Simulation summary

HSE06 run on cubic RhCoInAl [F-43m, cubic] finished: calculated band gap Eg = 0.0 eV
DD-RSH-CAM run on C4H8I4Sn [P-421c], at 6 GPa finished: calculated band gap Eg = 4.8 eV
AM05+U run on AgCoRhF6 [P312] finished: calculated band gap Eg = 1.6 eV
HSE06 run on Ni3Te4 [C2/m], on the lattice of Sn3Te4 (remark: doubtful) finished: calculated band gap Eg = 0.0 eV
TASK run on wurtzite ZnS [P63mc], +3.6% shear strain between [1-100] and [11-20] finished: calculated band gap Eg = 3.7 eV [expt.: unstrained ZnS (2H, P63mc): band gap 3.91 eV (2 K, gap at Gamma)]
HSE06 run on Hf2CS [P63/mmc], on the lattice of Hf2CSe finished: calculated band gap Eg = 0.0 eV
r2SCAN run on tetragonal PdZn8 [I4/mmm, tetragonal], in the unit cell of PdAu8 finished: calculated band gap Eg = 0.0 eV
MN12-SX run on Bi2S3 [P31c], -0.8% biaxial strain in the (0001) plane finished: calculated band gap Eg = 1.7 eV [expt.: unstrained Bi2S3 (orthorhombic, Pnma): band gap 1.3 eV]
DD-RSH-CAM run on CsICl6 [R-3] finished: calculated band gap Eg = 4.4 eV
SCAN run on tetragonal MgCoPt2B [P4/mmm, tetragonal] finished: calculated band gap Eg = 0.0 eV
GW (G0W0 from r²SCAN) run on Rb2KAg3Sb2 [R-3m] finished: calculated band gap Eg = 1.9 eV
WC run on tetragonal CaAgAs [I41md, tetragonal] finished: calculated band gap Eg = 0.0 eV
HSE06 run on orthorhombic CoIn2 [Fddd, orthorhombic], 7.5 GPa finished: calculated band gap Eg = 0.0 eV
HSE06 run on trigonal ordered AgIn0.5Ga0.5O2 [P-31m, trigonal] finished: calculated band gap Eg = 1.8 eV
HSE06 run on monoclinic Cs2PbZn2S4 [C2/m, monoclinic], +1.6% isotropic strain within the (001) plane finished: calculated band gap Eg = 2.3 eV
DSH run on hexagonal zirconium disulphide [P63mc, hexagonal] finished: calculated band gap Eg = 2.1 eV [expt.: ZrS2 (P-3m1): band gap 1.7 eV]
r²SCAN+SOC run on tetragonal LaOs2Cd2C [P4/mmm, tetragonal] finished: calculated band gap Eg = 0.0 eV
HSE06 run on tetragonal AgNi2SbTe4 [I-42m, tetragonal] (remark: doubtful: it relaxed to a cell whose proportions differ from the given one's by over 8%) finished: calculated band gap Eg = 0.0 eV
PBEsol+D3(BJ) run on BaSiTe3 [C2/m] finished: calculated band gap Eg = 1.0 eV
PBEsol run on orthorhombic BaCr2O5 [Pmmn, orthorhombic], [001] axis strained uniaxially by +4.5% finished: calculated band gap Eg = 0.2 eV
rVV10 run on triclinic C4H8N2O2Se [P-1, triclinic], [010] axis strained uniaxially by -1.5% finished: calculated band gap Eg = 2.1 eV
HSE06+D3 run on trigonal ordered Ga0.875Al0.125Te0.375Se0.625 [P3m1, trigonal] finished: calculated band gap Eg = 1.5 eV
r2SCAN run on PbNb6S16 [Amm2], at 2 GPa finished: calculated band gap Eg = 0.0 eV
r2SCAN run on hexagonal FeCoZn [P63/mmc, hexagonal], in the unit cell of FeCoSi finished: calculated band gap Eg = 0.0 eV
SOGGA run on Mn2TiS4 [Cm] finished: calculated band gap Eg = 0.0 eV
PBEsol run on Sr2YRuO6 [P4/mmm] finished: calculated band gap Eg = 0.0 eV
HSE06 run on stannite Cu2ZnGeS4 [I-42m], +1% uniaxial strain along [001] finished: calculated band gap Eg = 1.8 eV [expt.: unstrained Cu2ZnGeS4 (stannite, I-42m): band gap 2.25 eV (300 K, direct)]
MVS run on Hf2Pt2GaBi [Cm] finished: calculated band gap Eg = 0.8 eV
rev-vdW-DF2 run on orthorhombic TaSiC2 [Pmm2, orthorhombic] finished: calculated band gap Eg = 0.0 eV
PBEsol run on tetragonal Sc2NiPd [P4/mmm, tetragonal] finished: calculated band gap Eg = 0.0 eV
HSE06 run on monoclinic MnRhCl6 [C2, monoclinic], uud state finished: calculated band gap Eg = 1.4 eV
PBEsol run on Ir2NiAg3 [C2/m] finished: calculated band gap Eg = 0.0 eV